Simulation summary

Q: What does r2SCAN meta-GGA give for the (100) surface of yttrium germanide YGe (Pnma) (15.8 Å film)?
A: The nearest-neighbor distance averaged over all atoms is 2.795 angstrom, the z_max − z_min of the slab's atomic positions is 14.34 angstrom and the shortest interatomic distance is 2.648 angstrom.

Task: estimate the DFT (PBEsol) result for Te substituting for Se (site 5 of 5) in SnGe5SSe5 (Pm) (1 in 10) (remark: doubtful: it relaxed to a cell whose proportions differ from the given one's by over 8%).
Answer: substitution energy 0.38 eV

Q: What does DFT (PBEsol) give for the (010) surface of BiSO3F (P21/m) (10.6 Å film)?
A: The surface energy γ is 0.28 J m-2.

Task: estimate the MACE-MPA-0+D3(BJ) (machine-learned potential) result for the scandium indium nitride Sc₄In₃N₇ (R3).
Answer: elastic constant C44 113.5 GPa and polycrystalline Poisson's ratio ν (Hill average) 0.239

Q: What does r2SCAN meta-GGA give for Sr2Ca3Ir2 (P-1)?
A: The average DOS within approximately ±0.4 eV of the Fermi level is 0.460 states/eV per atom.

Task: estimate the HSE06 hybrid DFT result for the (11-20) surface of BaGaSnH (P3m1) (4.5 Å film).
Answer: calculated minimum vertical band gap 1.127 eV

Q: What does r2SCAN+SOC give for the (110) surface of Sc-Hf-Ir-Pd compound ScHfIrPd (F4̄3m) (9.2 Å film) (remark: doubtful)?
A: The average DOS within approximately ±0.2 eV of the Fermi level is 0.551 states/eV per atom.

Q: What does PET-MAD-S 1.6 (machine-learned potential) give for the La-Pt-In compound La₂Pt₂In (P4/mbm)?
A: The arithmetic mean of the Voigt and Reuss shear moduli is 28.06 GPa, the Hill Young's modulus EH is 75.61 GPa, the elastic constant C11 is 104.7 GPa, the elastic constant C12 is 78.21 GPa, the elastic constant C13 is 63.67 GPa and the elastic constant C33 is 123.5 GPa.

Task: estimate the PET-OMAD-S (machine-learned potential) result for the Pt-Ag compound Pt₅Ag₃ (Amm2).
Answer: average volume per atom 15.5 Å³ per atom

Task: estimate the MACE-MPA-0 (machine-learned potential) result for the Hf-Cr-Ru-Al compound HfCrRuAl (F4̄3m).
Answer: lowest zone-center optical phonon frequency (negative if imaginary) 165.8 cm⁻¹

Q: What does DFT (PBEsol) give for Y-site La (LaY) in Mg-Y-Pd compound Mg₂YPd₃ (P4/mmm) (1 in 4)?
A: The average DOS within approximately ±0.4 eV of the Fermi level is 0.449 states/eV per atom.

Q: What does r2SCAN meta-GGA give for Bi-site Mn (MnBi) in La₄BiAs₂Se (P2/m) (1 in 4)?
A: The lattice parameter a is 7.684 angstrom, the cell parameter along the b axis is 4.414 angstrom, the c-axis length is 7.718 angstrom, the avg. dopant–NN distance (6 neighbors) is 3.180 angstrom and the per-atom volume change ΔV/V0 is -1.071 %.

Q: What does SevenNet-l3i5 (machine-learned potential) give for Hf₂ZrC₂N (Cm)?
A: The average volume per atom is 12.5 Å³ per atom.

Q: What does r2SCAN meta-GGA give for Ti₆As₂O (C2/m)?
A: The ΔEf is -1.26 eV/atom.

Task: estimate the DFT (PBEsol) result for Co-site Au (AuCo) in Co-Cu-In compound CoCuIn (Cmcm) (1 in 8).
Answer: lattice parameter a 4.064 angstrom, cell parameter along the b axis 8.511 angstrom, c-axis length 5.052 angstrom, avg. dopant–NN distance (12 neighbors) 2.791 angstrom and per-atom volume change ΔV/V0 2.387 %

As measured, YSi2 (I41/amd) has a = 4.04, c = 13.42 Å (alpha-ThSi2 type).
Task: estimate the r2SCAN meta-GGA result for ThSi2-type yttrium disilicide (I4₁/amd).
Answer: lattice parameter a 3.987 angstrom and c-axis length 14.42 angstrom